ωB97M-V//r2SCAN+rVV10 gives the reaction O-H* + TiCl4 → O-TiCl3* + HCl (first ligand exchange) on amorphous Al₂O₃ with 7.2×10¹⁴ OH/cm² (1.11 nm² cell) (remark: r2SCAN+rVV10 missed its lab check on barriers; a lower path may exist; one patch of a glass that a learned potential made; other bonds change too) a forward reaction barrier from the adsorbed state of 0.84 eV, a transition state energy with respect to the isolated reactants of -0.86 eV, a backward barrier from the adsorbed products of 0.44 eV and an overall barrier height, largest energy difference between any state and a later, higher one, counting desorption of 0.84 eV.